Simulation summary

According to r2SCAN, AuAl [P2₁/m] (r²SCAN geometry, b < a < c setting) has a resistivity scaling figure of merit ρλ (constant-λ approximation, from orientation-averaged σ) of 13.6 ×10⁻¹⁶ Ω m².
According to LAK, BaAl₂Si₂ [Cmcm] (at the r2SCAN equilibrium geometry, lattice constants ordered a < c < b) has a ρ₀λ product along a (constant mean free path approximation) of 53.4 ×10⁻¹⁶ Ω m², a ρλ along the b axis at constant λ of 62.3 ×10⁻¹⁶ Ω m², a resistivity–mean free path product for transport along c, constant-λ approximation of 115 ×10⁻¹⁶ Ω m² and a resistivity scaling figure of merit ρλ (constant-λ approximation, from orientation-averaged σ) of 69.0 ×10⁻¹⁶ Ω m².
At the LAK level, La₃Ni₄Ga₂ [C2/m] (r²SCAN geometry, b < c < a setting) shows a resistivity scaling figure of merit ρλ (constant-λ approximation, from orientation-averaged σ) of 19.3 ×10⁻¹⁶ Ω m².
At the r²SCAN + spin-orbit coupling level, NaCl-type yttrium monosulfide (remark: not checked against measurements) shows a ρ₀ × λ, isotropic constant electron mean free path of 10.0 ×10⁻¹⁶ Ω m².